{"formula": "Sc2InYN4", "sg": "R-3m", "xc": "PET-OMAD-S (machine-learned potential)", "atomic volume [Å3/atom]": 12.3}
{"formula": "MgZn3S2SeTe", "sg": "Pm", "xc": "vdW-DF3-opt1", "atomic volume [Å3/atom]": 23.0}
{"formula": "Ru7Ir", "sg": "Cmm2", "xc": "DFT (r2SCAN)", "atomic volume [Å3/atom]": 13.6}
{"formula": "Cs3RbAu2Bi2", "sg": "Pm", "xc": "PBEsol+D3(BJ)", "remark": "doubtful: it relaxed to a cell whose proportions differ from the given one's by over 8%", "atomic volume [Å3/atom]": 36.4}
{"formula": "Mg4GeS2O3", "sg": "Cm", "xc": "DFT-PBEsol", "atomic volume [Å3/atom]": 14.8}
{"formula": "Li2InYSe4", "sg": "P2/m", "xc": "PET-MAD-S 1.6 (machine-learned potential)", "atomic volume [Å3/atom]": 22.4}
{"formula": "AgAl7", "sg": "Fmmm", "xc": "PET-OMat-S (machine-learned potential)", "atomic volume [Å3/atom]": 16.7}
{"formula": "CuAu-ordered GaAlN2", "sg": "P-4m2", "case": "at 2.5 GPa", "xc": "r²SCAN+D3(BJ)", "atomic volume [Å3/atom]": 10.7}